{"formula": "monoclinic HfO2", "sg": "P21/c", "case": "Ba on Hf's site next to a vacancy of O, charge -3, spin 1/2, on the O site with 3 Hf at a mean 2.08 Å, about C1 symmetry, nucleus: O with 3 Hf at 2.06 to 2.11 Å, 3.69 Å from the atom with the most spin", "xc": "HSE06", "¹⁷O Fermi contact term [MHz]": -24.5, "¹⁷O anisotropic hfi parameter (A∥ − a)/2 [MHz]": -4.23, "C_Q(¹⁷O) [MHz]": 1.35, "EFG asymmetry (V_xx − V_yy)/V_zz": 0.15, "site spin magnetisation (Voronoi-cell integration) [electrons]": 0.068, "net s-electron spin within the atom's projector augmented-wave sphere [electrons]": 0.003}
{"formula": "aqueous conversion of [VO2(C2H4O2)2(H2O)2]⁺ (distorted octahedral, singlet, ligand bound by 2 carboxyl O, protonated at carboxyl O ×2) to [VO(C2H3O2)2(H2O)2]⁺ (pentagonal bipyramidal, singlet, ligand bound by 4 carboxyl O)", "case": "balanced by liquid water; ligand, in any protonation state: acetate", "xc": "ωB97M-V/SMD//B3LYP-D4 with no outer waters", "remark": "not checked against measurements", "standard Gibbs energy difference (products − reactants) at 25 °C [kJ/mol]": 3.8}
{"formula": "a free-standing (101) film of 6 cation layers cut from tetragonal (P42/nmc) ZrO2", "case": "indexed on a 3.6 × 3.6 × 5.2 Å cell, with 2 H2O taken up on each face, doped with 2 La for Zr and 1 O vacancy per 45 Å² cell, dopants in the second cation layer", "xc": "r2SCAN+rVV10", "remark": "this method missed its lab check; includes a lasting rearrangement of the host", "La segregation energy with respect to the middle of the slab (negative values favour segregation) [eV per La]": -0.301}
{"formula": "chlorinated α-Al2O3(0001) slab with a terminal Cl density of 5.1 nm⁻² and a bridging OH density of 5.1 nm⁻²", "case": "Si atom (in C4H12NSi; bonded to 2 H and N, and to 3 O of the surface) of the adsorbed product of the step O-H* + SiH2(NEt2)2 → O-SiH2(NEt2)* + HNEt2, adsorbed at an areal density of 0.73/nm²", "xc": "r2SCAN+rVV10", "remark": "the product may have lower forms", "minimum bond distance r_min(Si–H) [Å]": 1.49, "Si-H bond length (max) [Å]": 1.54, "bond length d(Si-N) [Å]": 1.85, "min. Si-O bond length (to surface) [Å]": 1.81, "longest adsorbate–surface Si–O bond [Å]": 1.93, "Δz above the uppermost heavy atom of the adsorbate-free surface [Å]": -1.5}
{"formula": "a shorted capacitor of polar (Pca21) Hf0.5Zr0.5O2 (001) between N-ended TiN(111) electrodes", "case": "8 cation planes thick, ordered alloy, rock-salt TiN strained to fit the film, abrupt single-domain model, polarization counted from cubic fluorite, with 1/2 O added for each outermost cation at its top interface, polarized toward the top interface, at the interface that the polarization points away from", "xc": "r2SCAN+rVV10", "remark": "not checked against measurements; an electrode reconstructed", "area-normalised count of contacts from film oxygen to electrode titanium [per nm²]": 8.8, "smallest interatomic separation between film-side O and electrode-side Ti [Å]": 1.96, "average O(film)–Ti(electrode) contact distance [Å]": 2.10, "area-normalised count of contacts from film hafnium to electrode titanium [per nm²]": 5.0, "smallest interatomic separation between film-side Hf and electrode-side Ti [Å]": 3.12, "average Hf(film)–Ti(electrode) contact distance [Å]": 3.51}
{"formula": "tungsten (110) surface with half a monolayer of oxygen adsorbed in three-fold hollows in a (2×1) pattern", "case": "reaction Ti(NMe2)4 → Ti(NMe2)3* + NMe2* (dissociative adsorption), slab model with a 1.13 nm² lateral cell", "xc": "RPBE//r2SCAN+rVV10", "remark": "r2SCAN+rVV10 missed its lab check on barriers", "activation energy with respect to the adsorbed reactant [eV]": 0.18, "E_TS relative to separated reactants [eV]": 2.00, "E_a,rev [eV]": 1.16, "overall barrier height, largest energy difference between any state and a later, higher one [eV]": 2.00}
{"formula": "clean C54 TiSi2(001) surface", "case": "C atom (bonded to 4 C) of intact adsorbed dicobalt hexacarbonyl tert-butylacetylene, adsorbed at an areal density of 0.64/nm²", "xc": "r2SCAN on r2SCAN+rVV10 geometries", "remark": "the thin slab distorts; the surface is metastable, as it has a lower form; partly dissociated, with a bond stretched by over 18%", "ground-state q_Bader(C) [e]": 0.12}
{"formula": "MgO", "sg": "Fm-3m", "case": "Al on Mg's site next to Ti on Mg's site, charge 0, spin 3/2, about C2v symmetry, nucleus: Mg with 6 O at 2.09 to 2.33 Å, 2.95 Å from the atom with the most spin, mean of 2 alike", "xc": "DD-PBE0 on HSE06 geometries", "remark": "the isotropic part lacks core polarization", "isotropic hyperfine constant a(²⁵Mg) [MHz]": -1.29, "²⁵Mg axial hyperfine parameter b (A∥ = a + 2b) [MHz]": -0.28}
{"formula": "polar orthorhombic (Pca21) Hf0.5Zr0.5O2 with Sr on 3.12% of the cation sites and W on 3.12% of the cation sites", "case": "stress-free, one quasi-random Hf15Zr15SrWO64 cell, uniform polarization reversal through the tetragonal structure", "xc": "LDA", "remark": "the same calculation in r2SCAN+rVV10 missed its lab check; probably an upper bound; real films switch at far lower fields", "intrinsic coercive field for forward switching, from the steepest slope of the energy path [MV/cm]": 11.7, "ideal coercive field from the steepest point of the switching energy profile, backward [MV/cm]": 11.7}
{"formula": "amorphous indium-gallium oxide (2:1 In:Ga)", "case": "In atom (bonded to 6 O; 2.71 Å from the defect) at interstitial H (charge -1; as a hydroxyl; nearest metals Ga at 2.4 Å, In at 2.5 Å, In at 2.7 Å, In at 2.7 Å and In at 2.8 Å)", "xc": "LAK on r2SCAN geometries", "remark": "such values missed their lab check, which had only other elements; a learned potential made the glass; metals trap two of the electrons, and in HSE06 such forms are almost never as stable as charge +1", "QCC C_Q for In-115 [MHz]": -106}
{"formula": "protonolysis reaction W(OH)3Cl2(g) + H2O(g) → W(OH)4Cl(g) + HCl(g)", "xc": "transition-state theory with Eckart tunneling on PW6B95-D3(BJ)//ωB97X-D3(BJ)", "remark": "the same calculation in ωB97M-V missed its lab check on rates; a structure keeps a stray imaginary mode; strong spin-orbit coupling is left out", "log10 k at 100 °C (high-pressure limit, k in cm³ molecule⁻¹ s⁻¹)": -16.3, "log10 k at 200 °C (high-pressure limit, k in cm³ molecule⁻¹ s⁻¹)": -15.7, "log10 k at 300 °C (high-pressure limit, k in cm³ molecule⁻¹ s⁻¹)": -15.3, "log10 k at 400 °C (high-pressure limit, k in cm³ molecule⁻¹ s⁻¹)": -15.0}
{"formula": "NbB2", "sg": "P6/mmm", "case": "hydrogen interstitial defect, at 1 bar H2, assuming no compound formation", "xc": "r2SCAN+rVV10 on rescaled r2SCAN geometries", "remark": "not checked against measurements; the real crystal is probably full of vacancies, unlike this ideal one", "base-10 logarithm of the solid solubility of hydrogen at 100 °C in atoms per matrix atom": -35.4, "base-10 logarithm of the solid solubility of hydrogen at 400 °C in atoms per matrix atom": -21.2, "base-10 logarithm of the solid solubility of hydrogen at 800 °C in atoms per matrix atom": -14.6}
{"formula": "Mg diffusion in bulk fcc Cu", "xc": "r²SCAN", "remark": "this method missed its lab check", "energy difference between substitutional Mg and the most stable state of Mg there [eV]": 0.00, "relative stability of the Mg_Cu–V_Cu pair (energy above the most stable Mg state there) [eV]": 1.02}
{"formula": "(10-10) surface of β-Si3N4 terminated by NH2 (4.5 nm⁻²) and NH (4.5 nm⁻²)", "case": "etch step (*N)2Si(OH)2 + H2O(g) → (*N)Si(OH)3 + *NH (H2O breaking the Si-N back bond; once the site has reacted with 1 H2O), simulation box with 1.32 nm² in-plane area", "xc": "r2SCAN+rVV10", "remark": "charges from the smooth valence density", "Bader effective charge of the reacting N atom at the reaction's saddle point [e]": -2.15, "Bader effective charge of the reacting Si atom at the reaction's saddle point [e]": 3.12, "Bader effective charge of the reacting O atom at the reaction's saddle point [e]": -1.36, "Bader effective charge of the reacting H atom at the reaction's saddle point [e]": 0.53}
{"formula": "iridium interstitial in amorphous Zr2Al2O7", "case": "in the 0 charge state, mean over the most stable site of each cell", "xc": "PBEsol on r2SCAN geometries", "remark": "not checked against measurements; a learned potential made the glass", "solution energy referenced to bulk Ir [eV]": 4.17, "dissolution energy with respect to a free Ir atom [eV]": -4.20}
{"formula": "amorphous In-Ga-Zn oxide (In:Ga:Zn = 4:1:1)", "case": "O atom (bonded to 2 In and 1 Ga; 3.02 Å from the defect) at interstitial H (charge -1; as H on metal; nearest metals Zn at 1.7 Å, In at 1.9 Å, In at 3.1 Å, Zn at 3.2 Å and In at 3.2 Å)", "xc": "LAK on r2SCAN geometries", "remark": "such values missed their lab check; a learned potential made the glass; usually not the lowest form at this charge", "electric quadrupole coupling constant C_Q of the O-17 nucleus [MHz]": 5.09}
{"formula": "Si", "case": "substitutional boron neighboring substitutional gallium, total magnetization (μB): 1 for q = -1, 0 for q = -2", "xc": "HSE06", "remark": "the pair isn't bound at some charges; the carrier changes its orbital on the way; from an extrapolated curve; such barriers missed their lab check, and real ones can be far lower", "height of the crossing point above the initial-state minimum in the configuration coordinate diagram, electron capture at q = -1 [eV]": 0.21, "Marcus activation energy for electron capture by the defect in charge state -1 [eV]": 0.44, "non-radiative hole-capture barrier by Marcus theory, starting from charge state -2 [eV]": 0.09}
{"formula": "amorphous mixed oxide of indium, gallium and zinc in the atomic proportions 1:4:1", "case": "metal with the most spin at an O vacancy holding one H (charge 0; with one electron trapped on metals)", "xc": "LAK on r2SCAN geometries", "remark": "not checked against measurements; a learned potential made the glass; the isotropic part lacks core polarization; such forms are almost never the stable ones; some sites may ionize in a larger cell; some sites have a separate and much higher structure than the next lower charge's", "isotropic ⁶⁹Ga hyperfine coupling (mean over the 4 sites where it's bonded to 4 O) [MHz]": 2749}
{"formula": "amorphous mixed oxide of indium, gallium and zinc in the atomic proportions 1:3:6", "case": "Zn atom (bonded to 4 O at 1.87 to 2.29 Å), undefected host, quenched structure no. 5", "xc": "HSE06 on r2SCAN geometries", "remark": "such values missed their lab check; a learned potential made the glass", "zinc-67 quadrupolar coupling C_Q [MHz]": 37.0}
{"formula": "SiHCl3(ads) on freestanding ML-WS2", "case": "not dissociated, surface concentration 0.72E14 cm-2", "xc": "HSE06-D3//r2SCAN+rVV10", "remark": "not checked against measurements", "electronic adsorption energy ΔE_ads, exothermic negative [eV]": -0.62}
{"formula": "InAs", "case": "cobalt interstitial defect, Δμ_i = 0 for all elements, relative to the elemental phases", "xc": "r2SCAN+rVV10 with HSE06 band edges", "remark": "a lower state may be missing; not checked against measurements", "formation energy for E_F in the middle of the band gap [eV]": 1.47, "preferred defect charge q with the electron chemical potential at mid-gap [e]": 1}
{"formula": "diffusion of the pair of substitutional Mg and a vacancy on Si sites along the (112)[1-10] symmetric tilt grain boundary in C11b WSi2", "xc": "r²SCAN", "remark": "not checked against measurements", "migration barrier along [1-10] [eV]": 2.42, "migration barrier along [11-1] [eV]": 3.39, "migration barrier along the easiest direction, referenced to bulk [eV]": 1.57, "migration barrier in the easiest direction minus the bulk's, plus the segregation energy [eV]": -0.50}
{"formula": "amorphous indium-gallium oxide (1:2 In:Ga)", "case": "In atom (bonded to 5 O; 3.76 Å from the defect) at interstitial H (charge +1; as a hydroxyl; nearest metals Ga at 2.2 Å, Ga at 2.4 Å, Ga at 2.5 Å, In at 2.9 Å and Ga at 3.3 Å)", "xc": "r²SCAN", "remark": "such values missed their lab check, which had only other elements; a learned potential made the glass", "QCC C_Q for In-115 [MHz]": 401, "electric-field-gradient (EFG) asymmetry η": 0.61}
{"formula": "GaSb (F-43m) with Si on 3.12% of the Ga sites (5.5×10²⁰ cm⁻³)", "case": "periodic array of neutral dopants, at the undoped r2SCAN+rVV10 lattice, no spin-orbit coupling", "xc": "TASK on r2SCAN geometries", "remark": "not checked against measurements; the sampled k-points may miss some valleys", "Fermi level position above the CBM [eV]": 0.506}